The reaction O-H* + HfCl4 → O-HfCl3* + HCl at a full inhibitor layer of ethanol (bound by EtOH + OH* → C2H5O* + H2O; 5.9 per nm²) on amorphous HfO<sub>2</sub> surface bearing 6.7 OH groups per nm² (1.19 nm² supercell, gas pressure 10 Pa) was studied in transition-state theory on r2SCAN+rVV10 (remark: not checked against measurements; one patch of a glass that a learned potential made; with estimated vibrations), where its log10 of the net rate per site in s⁻¹, ignoring competing reactions (150 °C) equals -10.2, its log10 of the net rate per site in s⁻¹, ignoring competing reactions (250 °C) equals -8.5 and its log10 of the net rate per site in s⁻¹, ignoring competing reactions (350 °C) equals -7.3.

The reaction [C2H5O]* + RuCp2 → C5H5* + [C2H5O]Ru(C5H5) (RuCp2 = bis(cyclopentadienyl)ruthenium) at a full inhibitor layer of ethanol (bound by EtOH → C2H5O* + ½ H2; 6.7 per nm²) on pristine TiN(100) (1.78 nm² supercell, gas pressure 10 Pa) was studied in transition-state theory on r2SCAN+rVV10 (remark: not checked against measurements; from a constrained structure, not a true saddle; the final products' energy is unknown; with estimated vibrations), where its log10 of the net rate per site in s⁻¹, ignoring competing reactions (150 °C) equals -74.5, its log10 of the net rate per site in s⁻¹, ignoring competing reactions (250 °C) equals -60.2 and its log10 of the net rate per site in s⁻¹, ignoring competing reactions (350 °C) equals -50.4.

Within transition-state theory on rev-vdW-DF2//r2SCAN+rVV10, the reaction HfCp(NMe2)3 → Hf(C5H5)(NMe2)2* + NMe2* (HfCp(NMe2)3 = (cyclopentadienyl)tris(dimethylamido)hafnium) at a full inhibitor layer of methanesulfonic acid (bound by MeSO3H → CH3SO3* + ½ H2; 5.4 per nm²), less one molecule per cell, on clean Cu(111) (1.48 nm² supercell, gas pressure 10 Pa) (remark: not checked against measurements; an unconfirmed saddle; the inhibitors move aside, over an unknown barrier; the product can fall back, so it assumes a further step that takes 1 s; the reference layer relaxed to a lower form; with estimated vibrations) is found to have a log10 of the net rate per site in s⁻¹, ignoring competing reactions (150 °C) of -28.1, a log10 of the net rate per site in s⁻¹, ignoring competing reactions (250 °C) of -26.0 and a log10 of the net rate per site in s⁻¹, ignoring competing reactions (350 °C) of -24.6.

The reaction [C5H7O2]* + Mo(NMe2)4 → NMe2* + [C5H7O2]Mo(NMe2)3 (Mo(NMe2)4 = tetrakis(dimethylamido)molybdenum) at a full inhibitor layer of acetylacetone (enol) (bound by Hacac + NH2* → C5H7O2* + NH3; 3.4 per nm²), less one molecule per cell, on amorphous Si<sub>3</sub>N<sub>4</sub> surface with 4.3 NH<sub>2</sub> nm⁻² and 4.3 NH nm⁻² (1.16 nm² supercell, gas pressure 10 Pa) was studied in transition-state theory on HSE06-D3(BJ)//r2SCAN+rVV10 (remark: not checked against measurements; from a constrained structure, not a true saddle; its edge-sharing tetrahedra may be unusually reactive; one patch of a glass that a learned potential made; the final products' energy is unknown; the slab has a lower form; with estimated vibrations), where its log10 of the net rate per site in s⁻¹, ignoring competing reactions (150 °C) equals -47.7, its log10 of the net rate per site in s⁻¹, ignoring competing reactions (250 °C) equals -39.1 and its log10 of the net rate per site in s⁻¹, ignoring competing reactions (350 °C) equals -33.2.

The reaction EtOH → OEt* + H* (by O-H scission, opening one of the surface's Si-O bonds; EtOH = ethanol) on methylated amorphous SiO2 (a model of SiOCH), with 2.8 Si-CH3 and 1.4 OH per nm² (1.45 nm² cell, gas at 10 Pa) was studied in transition-state theory on rev-vdW-DF2//r2SCAN+rVV10 (remark: this method missed its lab check on sticking probabilities; one patch of a glass that a learned potential made; the product can fall back, so it assumes a further step that takes 1 s; the slab may have a lower form), where its log10 of the net rate per site in s⁻¹, ignoring competing reactions (150 °C) equals -6.5, its log10 of the net rate per site in s⁻¹, ignoring competing reactions (250 °C) equals -7.8, its log10 of the net rate per site in s⁻¹, ignoring competing reactions (350 °C) equals -8.6 and its log10 of the net rate per site in s⁻¹, ignoring competing reactions (450 °C) equals -9.2.

The reaction MoO2Cl2 → MoO2Cl* + Cl* at a full inhibitor layer of pivalic acid (bound by tBuCOOH → C5H9O* + O* + ½ H2; 2.6 per nm²), less one molecule per cell, on bare Mo(110) (1.54 nm² cell, gas at 10 Pa) was studied in transition-state theory on r2SCAN+rVV10 (remark: not checked against measurements; an upper limit; with estimated vibrations), where its log10 of the net rate per site in s⁻¹, ignoring competing reactions (250 °C) equals 4.2, its log10 of the net rate per site in s⁻¹, ignoring competing reactions (400 °C) equals 4.2 and its log10 of the net rate per site in s⁻¹, ignoring competing reactions (550 °C) equals 4.1.

Within transition-state theory on optB88-vdW//r2SCAN+rVV10, the reaction HfCpCl3 → Hf(C5H5)Cl2* + Cl* (HfCpCl3 = trichloro(cyclopentadienyl)hafnium) at a full inhibitor layer of acetic acid (bound by AcOH → C2H3O2* + ½ H2; 7.4 per nm²) on bare W(110) (1.48 nm² cell, gas at 10 Pa) (remark: not checked against measurements; the inhibitors move aside, over an unknown barrier; the product can fall back, so it assumes a further step that takes 1 s; with estimated vibrations) is found to have a log10 of the net rate per site in s⁻¹, ignoring competing reactions (150 °C) of -28.3, a log10 of the net rate per site in s⁻¹, ignoring competing reactions (250 °C) of -25.7 and a log10 of the net rate per site in s⁻¹, ignoring competing reactions (350 °C) of -24.0.

Within transition-state theory on r2SCAN+rVV10, the reaction [C4H9S]* + Hf(NMe2)4 → NMe2* + [C4H9S]Hf(NMe2)3 (Hf(NMe2)4 = tetrakis(dimethylamido)hafnium) at a full inhibitor layer of butanethiol (bound by BuSH + OH* → C4H9S* + H2O; 2.7 per nm²) on amorphous TiO<sub>2</sub> surface bearing 4.1 OH groups per nm² (1.46 nm² supercell, gas pressure 10 Pa) (remark: not checked against measurements; no saddle was found; one patch of a glass that a learned potential made; the adsorbed product is only the whole precursor, with a bridging ligand; the products lie above the transition state; with estimated vibrations) is found to have a log10 of the net rate per site in s⁻¹, ignoring competing reactions (150 °C) of -1.0, a log10 of the net rate per site in s⁻¹, ignoring competing reactions (250 °C) of 2.2 and a log10 of the net rate per site in s⁻¹, ignoring competing reactions (350 °C) of 2.4.

The reaction RuO4 → RuO3* + O* at a full inhibitor layer of (dimethylamino)trimethylsilane (bound by SiMe3(NMe2) → SiC5H14N* + ½ H2; 1.9 per nm²) on clean Ru(0001) (1.57 nm² supercell, gas pressure 10 Pa) was studied in transition-state theory on r2SCAN+rVV10 (remark: not checked against measurements; from a constrained structure, not a true saddle; the inhibitors move aside, over an unknown barrier; with estimated vibrations), where its log10 of the net rate per site in s⁻¹, ignoring competing reactions (150 °C) equals 4.3, its log10 of the net rate per site in s⁻¹, ignoring competing reactions (250 °C) equals 4.3 and its log10 of the net rate per site in s⁻¹, ignoring competing reactions (350 °C) equals 4.2.

The reaction O-H* + MoCl5 → O-MoCl4* + HCl at a full inhibitor layer of benzotriazole (bound by benzotriazole + OH* → C6H4N3* + H2O; 3.6 per nm²) on amorphous Al<sub>2</sub>O<sub>3</sub> surface bearing 7.2 OH groups per nm² (1.11 nm² supercell, gas pressure 10 Pa) was studied in transition-state theory on r2SCAN+rVV10 (remark: not checked against measurements; a structure isn't fully relaxed; from a constrained structure, not a true saddle; one patch of a glass that a learned potential made; the final products' energy is unknown; the slab has a lower form; with estimated vibrations), where its log10 of the net rate per site in s⁻¹, ignoring competing reactions (250 °C) equals -34.8, its log10 of the net rate per site in s⁻¹, ignoring competing reactions (400 °C) equals -27.6 and its log10 of the net rate per site in s⁻¹, ignoring competing reactions (550 °C) equals -23.0.